r²SCAN+U run on Rh3FeO6 (#146) (remark: without LO-TO splitting) finished: highest zone-center phonon frequency = 630 cm⁻¹
r²SCAN+rVV10 run on MgNa2SiS4 (#7) finished: bulk modulus = 26 GPa
r²SCAN+rVV10 run on AgPdMgLiSb2 (#25) finished: volume = 20.9 Å³ per atom
r2SCAN run on NaPtH3 (Cmcm) finished: formation energy = -0.25 eV per atom
r²SCAN+rVV10, Reuss's bound at 300 K run on Ni2TeS3 (P21) finished: Reuss bulk modulus at 300 K by r2SCAN = 76.4 GPa
Ziman's formula (on r²SCAN's electron-phonon coupling, with PBEsol's spin-orbit correction) run on Zr2HfSrN4 (#160) finished: rise of the phonon-limited resistivity with temperature at 300 K in r2SCAN, with any correction for spin-orbit coupling = 0.417 % per K
r²SCAN+rVV10 run on Al2GaZn (#166), (0001) facet finished: work function = 4.22 eV
Boltzmann equation in PET-MAD, on a structure that the potential relaxed and DFT didn't run on YPtSbO6 (P312), temperature: 300 finished: share of the lattice thermal conductivity that is tunnelling between modes at 300 K by the Boltzmann equation in a learned potential = 1.11 %, share of the heat-carrying phonons' scattering that is by four-phonon collisions at 300 K by the Boltzmann equation in a learned potential = 3.1 %, free path beyond which half of the heat is carried at 300 K by the Boltzmann equation in a learned potential = 52.5 nm, lattice thermal conductivity along a at 300 K by the Boltzmann equation in a learned potential = 14.31 W/(m K), lattice thermal conductivity along b at 300 K by the Boltzmann equation in a learned potential = 14.31 W/(m K), lattice thermal conductivity along c at 300 K by the Boltzmann equation in a learned potential = 8.78 W/(m K)
r²SCAN with the gap of HSE06, with independent particles run on Ti4Hg3PbO12 (#204) finished: film's extinction coefficient k at 633 nm = 0.00, film's refractive index n at 633 nm = 2.77
r2SCAN run on Ga2In2Tl2Te9 (#81), (120) facet (remark: perhaps lowered by a distortion) finished: surface energy = 0.19 J/m²
r²SCAN+rVV10 run on Sn2InBr5 (#140), (111) facet finished: surface energy = 0.25 J/m²
r2SCAN run on ZrTi2B6 (P6/mmm) finished: density = 5.07 g/cm³, energy above competing phases = 39 meV/atom, cohesive energy = 6.86 eV/atom, states at Fermi level = 0.11 per eV per atom
r2SCAN run on Re3CO (#164) finished: shear modulus = 75 GPa, Young's modulus = 190 GPa
PBE0 run on GeSb2O5 (#36) finished: net magnetic moment = 0.00 μB per atom
r²SCAN+U run on Co4SiO8 (#216) finished: calculated least direct gap = 2.50 eV
r2SCAN run on Ru2BaH6 (#92) finished: density = 6.69 g/cm³, energy above competing phases = 29 meV/atom, cohesive energy = 3.50 eV/atom